* monoclinic Ag2CdSiS4 (Pc, monoclinic): r2SCAN formation energy -0.58 eV atom⁻¹
* orthorhombic ZrFeAl (Imma, orthorhombic): r2SCAN formation energy -0.40 eV atom⁻¹
* orthorhombic YZr4N6 (Cmcm, orthorhombic), dilute Ag solute: PBEsol Y-site substitutional solution enthalpy of Ag 2.49 eV, enthalpy of solution of Ag substituting for Y at the solubility limit 2.49 eV, change in supercell volume on replacing one yttrium atom with silver 2.2 Å³
* cubic CuV2Te4 (Fd-3m, cubic): r2SCAN+rVV10 net magnetization 0.52 μB/atom
* tetragonal Ca2AgInTe4 (I-42m, tetragonal), (102) face: r2SCAN+rVV10 surface energy per unit area 0.40 J/m²
* Gd2USe5 (Pnma): r2SCAN formation energy -1.91 eV atom⁻¹
* orthorhombic Cs2TeO4 (Pnma, orthorhombic), (012) face: r2SCAN+rVV10 surface energy per unit area 0.35 J/m²
* orthorhombic Y4AsTe3 (Cmmm, orthorhombic): r2SCAN+rVV10 cell volume per atom 27.9 Å^3/atom
* monoclinic AgIrS2 (P21/m, monoclinic), neutral missing sulfur atom, S-rich: r2SCAN ΔE_f 2.50 eV
* CdAlAsSe (R3m): r2SCAN+rVV10 cell volume per atom 26.1 Å^3/atom
* Ga26SbN27 (Fm-3m), (100) surface: r2SCAN (remark: may be polar) surface energy per unit area 0.43 J/m²
* tetragonal Cu3Te2 (P4mm, tetragonal): r2SCAN net magnetization 0.00 μB/atom
* orthorhombic BaCrF5 (P212121, orthorhombic): r2SCAN+rVV10 highest magnetic moment on any atom 2.35 Bohr magnetons, magnetisation μ_0M 0.00 T, min(E_non-FM) − E_FM -2 meV per magnetic atom
* Ba3SnO5 (P4/ncc): r2SCAN theoretical density 5.87 g/cc, E_hull (compound itself excluded from the hull) 90 meV atom⁻¹, atomisation energy per atom 5.15 eV atom⁻¹
* rhombohedral Mn3CrS6 (R-3, rhombohedral): r2SCAN bulk modulus 62 GPa
* Ca2Pd6Be (Fm-3m): r2SCAN net magnetization 0.00 μB/atom